Computed values

When Gd2H4S [R-3m] is calculated with r2SCAN meta-GGA, the largest atomic magnetic moment is 6.83 μB, the volume magnetization μ0M is 0.00 T and the energetic preference for ferromagnetism over the lowest-lying alternative ordering is -6 meV per magnetic atom.

We ran r2SCAN+U on elpasolite CuNaRb2F6 and found that its largest atomic magnetic moment is 1.23 μB, its volume magnetization μ0M is 0.00 T and its energetic preference for ferromagnetism over the lowest-lying alternative ordering is -2 meV per magnetic atom.